Simulation summary

V_O with H and F added, near the amorphous HfO2/amorphous In2O3 interface, 0.6 Å from interface 1 on the amorphous In2O3 side; HISS (remark: one site in one model; one charge is only metastable; the glass itself may hold the carrier; its depth differs with its charge; the same calculation in HSE06 missed its lab check); E(+2/0) − EV, with EV of amorphous In2O3 3.55 eV